## amorphous InGaZnO4 generated with a cooling rate of 270 K/ps, O atom (bonded to 4 In; 3.45 Å from the defect) at an O vacancy holding one H (charge +1; as H on metal; the missing O was bonded to 2 In and 2 Zn; nearest metals Zn at 2.0 Å, Zn at 2.0 Å, In at 2.1 Å, Zn at 3.2 Å and Ga at 3.3 Å)
HSE06 on r²SCAN geometries results
remark: such values missed their lab check; a learned potential made the glass; includes a lasting rearrangement of the glass
electric quadrupole coupling constant C_Q of the O-17 nucleus: 2.29 MHz

## amorphous In-Ga oxide (In:Ga = 1:5), O atom (bonded to 1 In and 2 Ga; to 2 In and 2 Ga without the defect; 2.44 Å from the defect) at an O vacancy holding two H (charge +2; as one H on metal and a hydroxyl; the missing O was bonded to 1 In and 3 Ga; nearest metals Ga at 1.9 Å, Ga at 2.2 Å, Ga at 2.3 Å, In at 2.5 Å and Ga at 3.6 Å)
r²SCAN results
remark: such values missed their lab check; a learned potential made the glass
electric quadrupole coupling constant C_Q of the O-17 nucleus: 3.32 MHz
quadrupolar asymmetry: 0.54

## a-InGaO (In:Ga = 3:1), O atom (bonded to 3 In and 1 Ga at 2.10 to 2.19 Å), undefected host, quenched structure no. 4
r²SCAN results
remark: such values missed their lab check; a learned potential made the glass
electric quadrupole coupling constant C_Q of the O-17 nucleus: -1.50 MHz
quadrupolar asymmetry: 0.71

## a-InZnO (In:Zn = 5:1), O atom (bonded to 4 In at 2.09 to 2.40 Å) (the higher in coupling of 2 such), undefected host, quenched structure no. 2
r²SCAN with semicore states results
remark: such values missed their lab check; a learned potential made the glass
electric quadrupole coupling constant C_Q of the O-17 nucleus: 4.70 MHz